DFT results

When the reaction HI* → H* + I* on Ir(111) precovered with 1.9 (Cp) per nm² (1.61 nm² cell) is calculated with harmonic transition-state theory on r²SCAN+rVV10//rev-vdW-DF2 (remark: the same calculation in rev-vdW-DF2 missed its lab check on clean surfaces' barriers; the layer rearranges into a lower form than its reference; the layer has a lower arrangement that the search missed; counts from the reactant's rearranged layer; the top may be too high, as its layer is in a higher form than the reactant's; the saddle is mainly another motion than the bond's breaking), the log₁₀ of the forward rate constant k_f (s⁻¹) at 200 °C is 11.1, the log₁₀ of the forward rate constant k_f (s⁻¹) at 300 °C is 11.3 and the log₁₀ of the forward rate constant k_f (s⁻¹) at 400 °C is 11.5.

We ran harmonic transition-state theory on optB88-vdW//rev-vdW-DF2 on surface decomposition of CH3C(CH2)NCHCHN* to CH2C(CH2)NCHCHN* + H* on the Al termination of NiAl(100) (remark: the same calculation in rev-vdW-DF2 missed its lab check on barriers) and found that its log₁₀ of the forward rate constant k_f (s⁻¹) at 200 °C is 1.9, its log₁₀ of the forward rate constant k_f (s⁻¹) at 300 °C is 3.8, its log₁₀ of the forward rate constant k_f (s⁻¹) at 400 °C is 5.2 and its log10(k_rev/s⁻¹) at 300 °C, per site at unit coverages is -0.5.

We ran harmonic transition-state theory on optB88-vdW//rev-vdW-DF2 on the dissociation step *CHCHCCHCHCO → *CHCHCCHCH + *CO on the (100) facet of Rh (remark: the same calculation in rev-vdW-DF2 missed its lab check on barriers) and found that its log₁₀ of the forward rate constant k_f (s⁻¹) at 200 °C is 8.3, its log₁₀ of the forward rate constant k_f (s⁻¹) at 300 °C is 9.3, its log₁₀ of the forward rate constant k_f (s⁻¹) at 400 °C is 10.0 and its log10(k_rev/s⁻¹) at 300 °C, per site at unit coverages is 2.3.

When the reaction H2* + Br* → HBr* + H* on Si-terminated ZrSi2(021) (axes c < a < b) is calculated with harmonic transition-state theory on rev-vdW-DF2 (remark: this method missed its lab check on barriers), the log10 of the forward rate coefficient in s⁻¹ per surface site at 200 °C, for unit coverages of the reactants is -0.9, the log10 of the forward rate coefficient in s⁻¹ per surface site at 300 °C, for unit coverages of the reactants is 1.5, the log10 of the forward rate coefficient in s⁻¹ per surface site at 400 °C, for unit coverages of the reactants is 3.2 and the log10(k_rev/s⁻¹) at 300 °C, per site at unit coverages is 10.0.

We ran harmonic transition-state theory on rev-vdW-DF2 on the reaction Me-amd* → CH3CNCH3* + CH3N* on Al-terminated Ni2Al3(10-11) (Me-amd: N,N'-dimethylacetamidinate) (remark: this method missed its lab check on barriers) and found that its log₁₀ of the forward rate constant k_f (s⁻¹) at 200 °C is 6.9, its log₁₀ of the forward rate constant k_f (s⁻¹) at 300 °C is 7.8, its log₁₀ of the forward rate constant k_f (s⁻¹) at 400 °C is 8.5 and its log10(k_rev/s⁻¹) at 300 °C, per site at unit coverages is 3.0.

When the reaction SiH3CH3* → SiH2CH3* + H* on Si-terminated tetragonal WSi2(112) precovered with 14.5 Si per nm² (1.24 nm² cell) is calculated with harmonic transition-state theory on rev-vdW-DF2 (remark: this method missed its lab check on clean surfaces' barriers; the surface itself rearranges; the layer rearranges into a lower form than its reference; an adsorbed state may be short-lived; the search may have missed a lower arrangement of the layer), the log₁₀ of the forward rate constant k_f (s⁻¹) at 200 °C is 7.6, the log₁₀ of the forward rate constant k_f (s⁻¹) at 300 °C is 8.2 and the log₁₀ of the forward rate constant k_f (s⁻¹) at 400 °C is 8.6.

When the reaction ScCp2Cl* → Sc(cyclo[CCHCHCHCH])CpCl* + H* on Al/Sc-terminated Al3Sc(111) precovered with 6.9 CH3 per nm² (supercell area of 2.03 nm²) is calculated with harmonic transition-state theory on r²SCAN+rVV10//rev-vdW-DF2 (remark: the same calculation in rev-vdW-DF2 missed its lab check on clean surfaces' barriers; the barrier may be far too high, as the path may not begin at the reactant's lowest pose; the surface itself rearranges; the layer rearranges into a higher form than its reference, and a lower one may exist; may be too fast, as any rise to the separated fragments isn't counted), the log₁₀ of the forward rate constant k_f (s⁻¹) at 200 °C is -5.8, the log₁₀ of the forward rate constant k_f (s⁻¹) at 300 °C is -2.5, the log₁₀ of the forward rate constant k_f (s⁻¹) at 400 °C is -0.2 and the log10 of the unblocked reaction probability per gas-surface encounter at 300 °C (no blocking by the layer) is -13.6.

We ran harmonic transition-state theory on RPBE//rev-vdW-DF2 on CH3CO(a) → CH2CO(a) + H(a) on the Pt(111) facet and found that its log₁₀ of the forward rate constant k_f (s⁻¹) at 200 °C is 3.7, its log₁₀ of the forward rate constant k_f (s⁻¹) at 300 °C is 5.4, its log₁₀ of the forward rate constant k_f (s⁻¹) at 400 °C is 6.5 and its log10(k_rev/s⁻¹) at 300 °C, per site at unit coverages is 5.1.

When the reaction Hf(cyclo[CCHCHCHCH])Cl3* → HfCl3* + cyclo[CCHCHCHCH]* on Hf/N-terminated HfN(100) is calculated with harmonic transition-state theory on rev-vdW-DF2 (remark: this method missed its lab check on barriers), the log₁₀ of the forward rate constant k_f (s⁻¹) at 200 °C is -11.3, the log₁₀ of the forward rate constant k_f (s⁻¹) at 300 °C is -7.0, the log₁₀ of the forward rate constant k_f (s⁻¹) at 400 °C is -4.0 and the log10(k_rev/s⁻¹) at 300 °C, per site at unit coverages is 5.3.

When the reaction CHCHNH2* → CHCHNH* + H* on Co/Si-terminated CoSi2(110) is calculated with harmonic transition-state theory on rev-vdW-DF2 (remark: this method missed its lab check on barriers), the log₁₀ of the forward rate constant k_f (s⁻¹) at 200 °C is 5.0, the log₁₀ of the forward rate constant k_f (s⁻¹) at 300 °C is 6.6, the log₁₀ of the forward rate constant k_f (s⁻¹) at 400 °C is 7.7 and the log10(k_rev/s⁻¹) at 300 °C, per site at unit coverages is 1.4.

We ran harmonic transition-state theory on r²SCAN+rVV10//rev-vdW-DF2 on the reaction Ru(C6H6)(tmm)* → Ru(C6H6)* + tmm* on Ru(0001) precovered with 10.1 H per nm² (1.59 nm² cell, tmm: trimethylenemethane) (remark: the same calculation in rev-vdW-DF2 missed its lab check on clean surfaces' barriers; the barrier may be too high, as the path starts above the reactants' lowest state; the search may have missed a lower arrangement of the layer; the path may rise further; only an estimate, as no saddle converged; may be too fast, as any rise to the separated fragments isn't counted) and found that its log₁₀ of the forward rate constant k_f (s⁻¹) at 200 °C is 3.2, its log₁₀ of the forward rate constant k_f (s⁻¹) at 300 °C is 4.9 and its log₁₀ of the forward rate constant k_f (s⁻¹) at 400 °C is 6.1.

We ran harmonic transition-state theory on optB88-vdW//rev-vdW-DF2 on the surface reaction TiF4* → TiF3* + F* on aluminum-terminated Al3Ti(110) precovered with 5.7 C2H5/nm² (supercell area of 1.4 nm²) (remark: the same calculation in rev-vdW-DF2 missed its lab check on clean surfaces' barriers; the surface itself rearranges; the layer rearranges into a higher form than its reference, and a lower one may exist; an adsorbed state may be short-lived; the barrier may be too high, as the path starts above the reactants' lowest state; the saddle has no imaginary mode on a rigid slab; may be too fast, as any rise to the separated fragments isn't counted) and found that its log₁₀ of the forward rate constant k_f (s⁻¹) at 200 °C is 4.3, its log₁₀ of the forward rate constant k_f (s⁻¹) at 300 °C is 5.7 and its log₁₀ of the forward rate constant k_f (s⁻¹) at 400 °C is 6.8.

When the reaction CH3OH* + Cl* → CH3O* + HCl* on Mo(110) precovered with 8.9 Cl per nm² (supercell area of 1.12 nm²) is calculated with harmonic transition-state theory on RPBE//rev-vdW-DF2 (remark: the saddle has no imaginary mode on a rigid slab), the log10 of the forward rate coefficient in s⁻¹ per surface site at 200 °C, for unit coverages of the reactants is -2.6, the log10 of the forward rate coefficient in s⁻¹ per surface site at 300 °C, for unit coverages of the reactants is -0.5 and the log10 of the forward rate coefficient in s⁻¹ per surface site at 400 °C, for unit coverages of the reactants is 1.0.

We ran harmonic transition-state theory on r²SCAN+rVV10//rev-vdW-DF2 on the reaction CH3* → CH2* + H* on Si-terminated Mo3Si(110) precovered with 7.4 CH3 per nm² (1.35 nm² cell) (remark: the same calculation in rev-vdW-DF2 missed its lab check on clean surfaces' barriers; the layer has a lower arrangement that the search missed; the barrier may be too high, as the path starts above the reactants' lowest state) and found that its log₁₀ of the forward rate constant k_f (s⁻¹) at 200 °C is 2.8, its log₁₀ of the forward rate constant k_f (s⁻¹) at 300 °C is 4.6 and its log₁₀ of the forward rate constant k_f (s⁻¹) at 400 °C is 5.9.

When the reaction Al(CH3)F2* → Al(CH3)F* + F* on Al/Ru-terminated RuAl(110) is calculated with harmonic transition-state theory on RPBE//rev-vdW-DF2, the log₁₀ of the forward rate constant k_f (s⁻¹) at 200 °C is 7.7, the log₁₀ of the forward rate constant k_f (s⁻¹) at 300 °C is 8.8, the log₁₀ of the forward rate constant k_f (s⁻¹) at 400 °C is 9.5, the log10(k_rev/s⁻¹) at 300 °C, per site at unit coverages is 13.0 and the log10 of the fraction of gas-phase collisions with the surface that lead to reaction at 300 °C is -2.2.

We ran harmonic transition-state theory on optB88-vdW//rev-vdW-DF2 on the elementary step AlClI2* → AlClI* + I* on the Al/Cu-terminated θ-CuAl2(101) surface (remark: the same calculation in rev-vdW-DF2 missed its lab check on barriers) and found that its log₁₀ of the forward rate constant k_f (s⁻¹) at 200 °C is 12.4, its log₁₀ of the forward rate constant k_f (s⁻¹) at 300 °C is 12.4, its log₁₀ of the forward rate constant k_f (s⁻¹) at 400 °C is 12.4, its log10(k_rev/s⁻¹) at 300 °C, per site at unit coverages is 11.6 and its log10 of the fraction of gas-phase collisions with the surface that lead to reaction at 300 °C is 0.0.

We ran harmonic transition-state theory on rev-vdW-DF2 on the reaction Si2H6* → 2 SiH3* on Ni/Si-terminated NiSi(111) precovered with 1.9 acac per nm² (1.54 nm² cell, acac: acetylacetonate) (remark: this method missed its lab check on clean surfaces' barriers; the path may rise further; only an estimate, as no saddle converged) and found that its log₁₀ of the forward rate constant k_f (s⁻¹) at 200 °C is 6.2, its log₁₀ of the forward rate constant k_f (s⁻¹) at 300 °C is 6.9, its log₁₀ of the forward rate constant k_f (s⁻¹) at 400 °C is 7.4, its log10(k_rev/s⁻¹) at 300 °C, per site at unit coverages is -1.9 and its log10 of the unblocked reaction probability per gas-surface encounter at 300 °C (no blocking by the layer) is -4.6.

We ran harmonic transition-state theory on r²SCAN+rVV10//rev-vdW-DF2 on the reaction CH3CH* → CH3* + CH* on Mo/Si-terminated tetragonal MoSi2(110) (remark: the same calculation in rev-vdW-DF2 missed its lab check on barriers) and found that its log₁₀ of the forward rate constant k_f (s⁻¹) at 200 °C is 3.4, its log₁₀ of the forward rate constant k_f (s⁻¹) at 300 °C is 5.1, its log₁₀ of the forward rate constant k_f (s⁻¹) at 400 °C is 6.3 and its log10(k_rev/s⁻¹) at 300 °C, per site at unit coverages is -0.3.

When the reaction Ti(cyclo[CCHCHCHCH])* → Ti* + cyclo[CCHCHCHCH]* on Al-terminated γ-TiAl(110) precovered with 15.3 Al per nm² (supercell area of 1.37 nm²) is calculated with harmonic transition-state theory on RPBE//rev-vdW-DF2 (remark: the surface itself rearranges; the layer rearranges into a higher form than its reference, and a lower one may exist; the barrier may be far too high, as the path may not begin at the reactant's lowest pose; only an estimate, as no saddle converged), the log₁₀ of the forward rate constant k_f (s⁻¹) at 200 °C is -8.4, the log₁₀ of the forward rate constant k_f (s⁻¹) at 300 °C is -4.6 and the log₁₀ of the forward rate constant k_f (s⁻¹) at 400 °C is -1.9.

When the surface step SiH2Cl2* → SiH2Cl* + Cl* on the Ni termination of δ-Ni2Si(100) (cell axes b < a < c) covered beforehand with 2.9 CH2CHCH2 per nm² (supercell area of 1.05 nm²) is calculated with harmonic transition-state theory on r²SCAN+rVV10//rev-vdW-DF2 (remark: the same calculation in rev-vdW-DF2 missed its lab check on clean surfaces' barriers; the layer rearranges into a higher form than its reference, and a lower one may exist), the log₁₀ of the forward rate constant k_f (s⁻¹) at 200 °C is 1.7, the log₁₀ of the forward rate constant k_f (s⁻¹) at 300 °C is 3.6, the log₁₀ of the forward rate constant k_f (s⁻¹) at 400 °C is 5.0, the log10(k_rev/s⁻¹) at 300 °C, per site at unit coverages is 2.0 and the log10 of the unblocked reaction probability per gas-surface encounter at 300 °C (no blocking by the layer) is -0.2.

When surface decomposition of MoO2* to MoO* + O* on the Si termination of Mo5Si3(110) is calculated with harmonic transition-state theory on r²SCAN+rVV10//rev-vdW-DF2 (remark: the same calculation in rev-vdW-DF2 missed its lab check on barriers; the saddle has no imaginary mode on a rigid slab), the log₁₀ of the forward rate constant k_f (s⁻¹) at 200 °C is 8.7, the log₁₀ of the forward rate constant k_f (s⁻¹) at 300 °C is 9.4, the log₁₀ of the forward rate constant k_f (s⁻¹) at 400 °C is 9.9 and the log10(k_rev/s⁻¹) at 300 °C, per site at unit coverages is 7.6.

When the decomposition CH2OH* → CH2* + OH* on CuAl(001) in its η2 phase (Al/Cu-terminated, axes b < c < a) is calculated with harmonic transition-state theory on RPBE//rev-vdW-DF2, the log₁₀ of the forward rate constant k_f (s⁻¹) at 200 °C is 8.1, the log₁₀ of the forward rate constant k_f (s⁻¹) at 300 °C is 9.2, the log₁₀ of the forward rate constant k_f (s⁻¹) at 400 °C is 10.0 and the log10(k_rev/s⁻¹) at 300 °C, per site at unit coverages is -1.5.

When the reaction CoH(PF3)4* → CoH(PF3)3* + PF3* on Co(0001) is calculated with harmonic transition-state theory on rev-vdW-DF2 (remark: this method missed its lab check on barriers; it probably has a faster way to split; the saddle is mainly another motion than the bond's breaking), the log₁₀ of the forward rate constant k_f (s⁻¹) at 200 °C is 6.8, the log₁₀ of the forward rate constant k_f (s⁻¹) at 300 °C is 7.7, the log₁₀ of the forward rate constant k_f (s⁻¹) at 400 °C is 8.4, the log10(k_rev/s⁻¹) at 300 °C, per site at unit coverages is -12.1 and the log10 of the fraction of gas-phase collisions with the surface that lead to reaction at 300 °C is -5.4.

When TaBr5* + NH3* formation from Ta(NH3)Br5* on the (10-11) plane of ε-TaN with a terminating N layer is calculated with harmonic transition-state theory on r²SCAN+rVV10//rev-vdW-DF2 (remark: the same calculation in rev-vdW-DF2 missed its lab check on barriers; the path may rise further; only an estimate, as no saddle converged; a reactant or product has no intact minimum; further bonds break past the saddle), the log₁₀ of the forward rate constant k_f (s⁻¹) at 200 °C is 11.5, the log₁₀ of the forward rate constant k_f (s⁻¹) at 300 °C is 11.7 and the log₁₀ of the forward rate constant k_f (s⁻¹) at 400 °C is 11.9.